bilayer PtS₂ in the antiparallel AbC CbA configuration, stacking notation starts at the bottom, capitals mark anions by DFT-LDA (remark: not checked against measurements) → energy relative to AbC AcB stacking 112.66 meV per unit cell, interlayer spacing between the facing atomic planes 3.643 Å
bare Cu(111), reaction Ru(EtCp)2 → C14H17Ru* + H* (by C-H scission; Ru(EtCp)2 = bis(ethylcyclopentadienyl)ruthenium) at a full inhibitor layer of acetic acid (bound by AcOH → C2H3O2* + ½ H2; 6.7 per nm²), less one molecule per cell,, 1.48 nm² cell, gas at 10 Pa by transition-state theory on r2SCAN+rVV10 (remark: not checked against measurements; an unconfirmed saddle; assumes that the H is carried off; the inhibitors move aside, over an unknown barrier; with estimated vibrations) → log10 of the net rate per site in s⁻¹, ignoring competing reactions (150 °C) -10.9, log10 of the net rate per site in s⁻¹, ignoring competing reactions (250 °C) -8.9, log10 of the net rate per site in s⁻¹, ignoring competing reactions (350 °C) -7.6
a-In–Ga–Zn–O with cation ratio In:Ga:Zn = 1:1:4, Ga atom (bonded to 4 O; 2.72 Å from the defect) at an O vacancy holding two H (charge 0; as two H on metals; the missing O was bonded to 1 In and 3 Zn; nearest metals Zn at 1.9 Å, Zn at 2.1 Å, Zn at 2.3 Å, In at 2.6 Å and Zn at 3.1 Å) by DFT (r2SCAN) (remark: such values missed their lab check; a learned potential made the glass) → quadrupole coupling C_Q of ⁷¹Ga 13.1 MHz, field-gradient asymmetry η 0.66
bare (001)-oriented C54 TiSi₂ compared to amorphous SiO₂ having 4.1 OH sites per square nanometer, initial uptake of dichlorobis(cyclopentadienyl)hafnium with no inhibitor, precursor supplied at 10 Pa by transition-state theory on rev-vdW-DF2//r2SCAN+rVV10 (no better than guessing on published processes) (remark: this method missed its lab check on sticking probabilities; first steps on ideal surfaces, not a film's selectivity; one patch of a glass that a learned potential made; the reference surface relaxed to a lower form; the slab has a lower form; this approach missed its lab check on selectivity; uptake on SiO2 may be too low; uptake on TiSi2(001) may be too high) → log10 of the uptake rate on TiSi2(001) over that on SiO2 (150 °C) 3.9, log10 of the uptake rate on TiSi2(001) over that on SiO2 (250 °C) 4.5, log10 of the uptake rate on TiSi2(001) over that on SiO2 (350 °C) 4.9
InN in P63mc, As on N's site at the I1 stacking fault on (0001), charge 0 by DFT (r2SCAN) → Bader charge of As (on the site nearest the fault plane) -1.00 e, distance from As to its nearest atom (on the site nearest the fault plane) 2.493 Å, Bader charge of As (far from the fault) -1.01 e, distance from As to its nearest atom (far from the fault) 2.491 Å, relaxation volume (far from the fault) 18.9 Å³
an O vacancy with added 2 F near the interface of amorphous HfO2 on amorphous In2O3, 1.0 Å into the amorphous HfO2 from interface 1 by hybrid DFT (HSE06) (remark: one site in one model; a lower structure may be missing; not checked against measurements) → binding energy (positive if bound) relative to 2 free F atoms (Fermi level at the VBM of amorphous In2O3) 4.59 eV, binding energy (positive if bound) relative to 2 free F atoms (Fermi level at mid-gap of amorphous In2O3) 6.63 eV, binding energy (positive if bound) relative to 2 free F atoms (Fermi level at the CBM of amorphous In2O3) 8.66 eV
gaseous WO2I, name: iododioxotungsten by CCSD(T)//ωB97X-D3(BJ) (remark: not checked against measurements) → vertical ionization energy 9.40 eV, adiabatic ionization energy 9.01 eV, adiabatic electron affinity 2.62 eV
H at an interstitial site in amorphous In-Ga-Zn oxide (In:Ga:Zn = 1:2:1 at. ratio), 171-atom cell, configuration 6 by HSE06 (relaxed in HSE06) + transition-state theory with r2SCAN prefactors (remark: a learned potential made the glass; the activation energy is too high, to judge by measurements) → activation energy of the defect's diffusivity (charge +1, 100 to 400 °C) 1.19 eV, log10 of the diffusivity's Arrhenius prefactor in cm²/s (charge +1, 100 to 400 °C) -1.7
monoclinic HfO2 in P21/c, interstitial Ti, charge +3, spin 1/2, about C1 symmetry, nucleus: Hf with 7 O at 2.00 to 2.29 Å, 3.17 Å from the atom with the most spin by DD-PBE0 on HSE06 geometries → net spin on the atom (in its Voronoi cell) 0.005 electrons
hydroxylated ZrO₂(-111) in the monoclinic phase, with 4.5 bridging OH/nm², reaction O-H* + Zr(NMe2)4 → O-Zr(NMe2)3* + HNMe2 (Zr(NMe2)4 = tetrakis(dimethylamido)zirconium) at a full inhibitor layer of bis(dimethylamino)dimethylsilane (bound by SiMe2(NMe2)2 + H* → SiC4H12N* + C2H7N; 2.3 per nm²), less one molecule per cell,, 1.33 nm² supercell, gas pressure 10 Pa by transition-state theory on HSE06-D3(BJ)//r2SCAN+rVV10 (remark: not checked against measurements; with estimated vibrations) → Arrhenius activation energy of the reaction from the adsorbed state (250 °C) 0.45 eV, log10 of the rate constant of the reaction from the adsorbed state in s⁻¹ (250 °C) 8.8, log10 of the reverse rate constant in s⁻¹ (250 °C) 7.9, log10 of the reaction probability per collision (250 °C) 0.0
iridium oxide (IrO₂) in No. 136, vacancy-assisted copper migration, substitutional on the Ir site, paired with V_Ir by optB86b-vdW on r2SCAN geometries (remark: not checked against measurements; a structure wasn't relaxed in its final electronic state) → solute-vacancy binding energy (positive if they attract) 0.04 eV
β-Si₃N₄(0001) surface with 6.0 NH₂/nm² and 6.0 NH/nm², reaction N-H* + N-SiH(NMe2)2* → (N)2SiH(NMe2)* + HNMe2 (later ligand exchange; following N-H* + SiH(NMe2)3 → N-SiH(NMe2)2* + HNMe2; the grafted Si is bonded to one NH of the surface), 1.50 nm² surface cell by r2SCAN+rVV10 (remark: not checked against measurements; may be largely strain) → reaction energy (to the separated products) 1.39 eV, reaction energy (to the adsorbed products, before desorption) 1.10 eV, desorption energy of the gaseous product 0.29 eV
a-In–Ga–Zn–O with cation ratio In:Ga:Zn = 1:3:6, In atom (bonded to 5 O and 1 H; to 5 O without the defect; 2.44 Å from the defect) at interstitial H (charge -1; as H on metal; nearest metals Ga at 1.6 Å, In at 2.4 Å, Zn at 2.9 Å, Ga at 2.9 Å and Ga at 3.0 Å) by DFT (r2SCAN) (remark: not checked against measurements; a learned potential made the glass; usually not the lowest form at this charge; without the cell's charged background, about 0.2 eV higher per unit of positive charge; with the core hole its sign may differ) → initial-state In 1s binding-energy shift (relative to its element's mean in the defect-free film) -0.06 eV, initial-state In 1s binding-energy shift (relative to the same atom without the defect) 0.16 eV
molybdenum phosphide (MoP) in No. 187, free-standing (11-20) slab, 0.65 nm thick,, at 300 K, for charge transport in the [0001] direction in a slab of 4 atomic planes by RPBE on rescaled r2SCAN geometries (remark: not checked against measurements) → ballistic conductance per width 5.47 G₀/nm, ballistic conductance per cross-sectional area 0.651 ×10¹⁵ S/m², ratio to the bulk's ballistic conductance per area 0.884, ratio to the bulk's conductivity (at the same constant relaxation time) 0.433
the gas-phase dissociative electron attachment e⁻ + SnF(NH2) → SnF + NH2⁻ by PBE0-D3(BJ)//ωB97X-D3(BJ) (remark: not checked against measurements) → thermochemical threshold energy at 0 K 2.71 eV
Co at the coincidence interface of Rh(111) with cubic (3C) SiC(111) terminated by Si, 1 solute per 0.75 nm², 4:3 surface unit cell match, twist angle 30°, SiC strain 0.7% and 0.7% by DFT (PBEsol) (remark: the same calculation in r2SCAN missed its lab check; an idealized interface, with no sites tried inside the SiC; the conductor would break within itself first; includes a transfer of charge that parted faces wouldn't have) → Rice-Wang change in the work of separation per solute atom (negative if embrittling) (solute on the SiC fracture surface) 0.12 eV
HI adsorbate on RuAl(100), Al-terminated by RPBE//rev-vdW-DF2 (remark: the same calculation in rev-vdW-DF2 missed its lab check) → adsorption energy (negative if bound) -0.03 eV
amorphous In-Ga-Zn oxide (In:Ga:Zn = 5:1:3), In atom (bonded to 6 O; 3.71 Å from the defect) at an O vacancy holding two H (charge +2; as one H on metal and a hydroxyl; the missing O was bonded to 3 In and 1 Zn; nearest metals In at 2.1 Å, In at 2.1 Å, In at 2.6 Å, Zn at 2.7 Å and In at 3.6 Å) by HSE06 on r2SCAN geometries (remark: such values missed their lab check, which had only other elements; a learned potential made the glass; includes a lasting rearrangement of the glass) → quadrupole coupling C_Q of ¹¹⁵In 108 MHz
the aqueous oxidation of the Si-H bond of Si(SiH3)2F-H (a cluster model of silicon) by H2O2 with HF, 3 further explicit waters, etchant at 1 mol/L, its parts already together, an alternative to the lowest path found, multistep oxidation by DLPNO-CCSD(T)/CBS//B3LYP-D4 plus ωB97M-V/SMD solvation (remark: this method missed its lab check) → Gibbs energy barrier at 25 °C (largest rise from the reactants or any minimum reached first) 108.6 kJ/mol
clean TiN(100), MoCl5 adsorbed on a full inhibitor layer of pyrrole (bound by pyrrole → C4H4N* + ½ H2; 3.9 per nm²), 1.78 nm² supercell, gas pressure 10 Pa by transition-state theory on r2SCAN+rVV10 (remark: not checked against measurements; with estimated vibrations) → log10 of the equilibrium fractional coverage by the intact molecule, ignoring reactions (400 °C) 0.0
bilayer of α-In2Se3 (fourfold side down) in AbBcA BcCaB stacking, stacking notation starts at the bottom, capitals mark anions by HSE06 on r2SCAN+rVV10 geometries (remark: not checked against measurements; a layer's own planes slip at some shifts, so it may keep its form only by symmetry) → theoretical band gap 0.21 eV
(2×2)-O/Ru(0001) (0.25 ML, hcp hollow), surface Ru atom (bonded to 9 Ru, and to C of the adsorbate; 1.2 Å below the adsorbate-free surface's top heavy atom; one of 2 alike) beside reacted GaMe3 (split into CH3Ga (on Ru) and 2 × CH3 (on Ru)), 0.99 nm⁻² coverage by PBEsol ΔSCF on r2SCAN+rVV10 geometries (remark: its lab check passed, but had no case like this; other products may be lower) → core-level Ru 3d5/2 binding energy (from the Fermi level, calibrated to one measured line) 279.66 eV, core-level Ru 3d5/2 binding-energy shift (relative to the substrate's own line) -0.33 eV
dissociative electron attachment to gas-phase CuCl(N₂) producing CuCl⁻ and N₂ by PBE0-D3(BJ)//ωB97X-D3(BJ) (remark: not checked against measurements) → thermochemical threshold energy at 0 K -0.29 eV
loss of OH from WCl₃(OH) to give WCl₃ in the gas phase by r2SCAN-D4//ωB97X-D3(BJ) (remark: not checked against measurements) → bond dissociation energy at 0 K 4.23 eV
H-covered Ge(110), neutral Sn atom on Ge's site, 1.36 nm² cell by rev-vdW-DF2//r2SCAN+rVV10 (remark: r2SCAN+rVV10 missed its lab check) → segregation energy from the sixth atomic layer to the top atomic layer (negative if favourable) 0.01 eV, segregation energy from the sixth atomic layer to the second atomic layer (negative if favourable) -0.06 eV, segregation energy from the sixth atomic layer to the third atomic layer (negative if favourable) -0.01 eV, segregation energy from the sixth atomic layer to the fourth atomic layer (negative if favourable) -0.01 eV
Cu2O(100) with 5.6 bridging OH per nm² (a model of copper's native oxide), reaction O-H* + Hf(NMe2)4 → O-Hf(NMe2)3* + HNMe2 (Hf(NMe2)4 = tetrakis(dimethylamido)hafnium) at a full inhibitor layer of ethanol (bound by EtOH + OH* → C2H5O* + H2O; 5.6 per nm²), less one molecule per cell,, 1.43 nm² cell, gas at 10 Pa by transition-state theory on rev-vdW-DF2//r2SCAN+rVV10 (remark: not checked against measurements; with estimated vibrations) → Arrhenius activation energy of the reaction from the adsorbed state (250 °C) 1.21 eV, log10 of the rate constant of the reaction from the adsorbed state in s⁻¹ (250 °C) -2.8, log10 of the reverse rate constant in s⁻¹ (250 °C) 8.7, log10 of the reaction probability per collision (250 °C) -17.6
Y₄C₅ in No. 55, structure optimized with r2SCAN, axes chosen so that b > a > c by PBEsol + Boltzmann transport with a constant mean free path (remark: the same calculation in r2SCAN missed its lab check) → ordinary weak-field Hall coefficient at 295 K (negative if electron-like) (field along a) -2.31 ×10⁻¹⁰ m³/C, ordinary weak-field Hall coefficient at 295 K (negative if electron-like) (field along b) -3.34 ×10⁻¹⁰ m³/C, ordinary weak-field Hall coefficient at 295 K (negative if electron-like) (field along c) 10.2 ×10⁻¹⁰ m³/C, ordinary weak-field Hall coefficient at 295 K (negative if electron-like) (averaged over directions) 1.52 ×10⁻¹⁰ m³/C
a-In–Ga–Zn–O with cation ratio In:Ga:Zn = 2:1:1, O atom (bonded to 3 In and 1 Zn; 2.67 Å from the defect) at interstitial H (charge -1; as H on metal; nearest metals Zn at 1.6 Å, In at 1.8 Å, In at 3.2 Å, In at 3.4 Å and Ga at 3.5 Å) by LAK on r2SCAN geometries (remark: such values missed their lab check; a learned potential made the glass; usually not the lowest form at this charge; includes a lasting rearrangement of the glass) → quadrupole coupling C_Q of ¹⁷O 4.82 MHz
gas-phase dissociative ionization e⁻ + MoCl5(OMe2) → MoCl4(OMe2) + Cl⁺ + 2 e⁻ by ωB97M-V//ωB97X-D3(BJ) (remark: not checked against measurements) → thermochemical threshold energy at 0 K 14.57 eV
a 4-layer stack of GaS in AbbA BccB AbbA BccB stacking, sites lettered from the bottom, anions in capitals by HSE06 on r2SCAN+rVV10 geometries (remark: not checked against measurements) → mean electrostatic potential at layer 2's atoms minus layer 1's (from the bottom) 0.2 mV, mean electrostatic potential at layer 3's atoms minus layer 2's (from the bottom) 7.1 mV, mean electrostatic potential at layer 4's atoms minus layer 3's (from the bottom) -14.1 mV
amorphous Ga-Zn oxide (Ga:Zn = 2:1), Ga atom (bonded to 4 O; 3.12 Å from the defect) at interstitial H (charge -1; as H on metal; nearest metals Zn at 1.7 Å, Zn at 1.8 Å, Zn at 1.9 Å, Ga at 3.1 Å and Ga at 3.5 Å) by LAK on r2SCAN geometries (remark: such values missed their lab check; a learned potential made the glass; usually not the lowest form at this charge; includes a lasting rearrangement of the glass) → quadrupole coupling C_Q of ⁷¹Ga -19.9 MHz
transition state for the gas-phase ligand-exchange reaction WOCl₄ + Al(CH₃)₃ → WO(CH₃)Cl₃ + Al(CH₃)₂Cl, elementary reaction 2 of 2 in the spin-singlet route by ωB97X-D3(BJ) → Al-Cl distance (bond that the reaction forms) 2.17 Å, Al-Cl Mayer bond order (bond that the reaction forms) 0.89